DFT results

hexagonal barium metaniobate (BaNb$_2$O$_6$) (P6$_3$/m) by DFT-r2SCAN => formation energy per atom -3.11 eV per atom
Er5Si3 (P63/mcm) by DFT-r2SCAN => formation energy per atom -0.79 eV per atom
trigonal GaCo$_3$Mn$_2$ (P$\bar{3}$m1) by DFT-r2SCAN => formation energy per atom -0.18 eV per atom
orthorhombic IrNbB (Pnma) by DFT-PBE => formation energy per atom -0.59 eV per atom
cubic perovskite AgNiF3 (Pm-3m) by DFT-r2SCAN => formation energy per atom -1.81 eV per atom
tetragonal ZnBiO$_2$Br (P4mm) by r2SCAN+rVV10 => formation energy per atom -1.39 eV per atom
hexagonal AlAuMg (P$\bar{6}$2m) by DFT-r2SCAN => formation energy per atom -0.48 eV per atom
orthorhombic Mn$_2$O$_3$F (Amm2) by r2SCAN+rVV10 => formation energy per atom -2.26 eV per atom
monoclinic InYRa$_2$O$_5$ (P2$_1$/m) by DFT-r2SCAN => formation energy per atom -2.77 eV per atom
orthorhombic Re$_3$B (Cmcm) by DFT-r2SCAN => formation energy per atom -0.23 eV per atom
orthorhombic TaPbS$_3$ (Pma2) by r2SCAN+rVV10 => formation energy per atom -0.96 eV per atom
RbCdIn2P3 (P3m1) by DFT-r2SCAN => formation energy per atom -0.40 eV per atom
Mg3Pt4Cd (P4/mmm) by DFT-r2SCAN => formation energy per atom -0.79 eV per atom
NaScPBr7 (P-1) by r2SCAN+rVV10 => formation energy per atom -1.26 eV per atom
monoclinic strontium iron tungstate by DFT-r2SCAN => formation energy per atom -2.67 eV per atom
monoclinic BiNaO$_2$ (Pm) by r2SCAN+rVV10 => formation energy per atom -1.45 eV per atom
monoclinic IrMgLa$_2$O$_6$ (P2$_1$/c) by DFT-r2SCAN => formation energy per atom -2.77 eV per atom
orthorhombic antimony oxysulfide (Sb$_2$OS$_2$) (Pmmn) by r2SCAN+D4 => formation energy per atom -0.60 eV per atom
tetragonal Ba$_5$Sb$_3$ (I4/mcm) by DFT-r2SCAN => formation energy per atom -1.16 eV per atom
tetragonal Fe$_3$Mn$_5$As$_4$ (P$\bar{4}$2m) by DFT-PBE => formation energy per atom -0.15 eV per atom
rhombohedral ScCsSe$_2$ (R$\bar{3}$m) by DFT-PBE => formation energy per atom -1.57 eV per atom
tetragonal PdY$_2$BaO$_5$ (P4/mbm) by DFT-r2SCAN => formation energy per atom -2.96 eV per atom
orthorhombic Co$_3$Mn$_2$VAs$_3$ (Imm2) by DFT-r2SCAN => formation energy per atom -0.35 eV per atom
hexagonal Ag$_3$TlO$_3$ (P6$_3$/m) by DFT-r2SCAN => formation energy per atom -0.23 eV per atom